Within r2SCAN+D4, monoclinic antimony oxybromide [C2/m, monoclinic] is found to have a highest nuclear quadrupole resonance frequency of ¹²¹Sb of 128.5 MHz.

SbI2 [P4/nbm] was studied in r2SCAN+D4, where its highest nuclear quadrupole resonance frequency of ¹²¹Sb equals 146.7 MHz.